1. ordered Sb₂Te₂.₅S₀.₅, sheet: DFT (PBE) mixing enthalpy ΔH_mix with respect to Sb₂Te₃ and Sb₂S₃ in the same 2D structure 13.18 meV/atom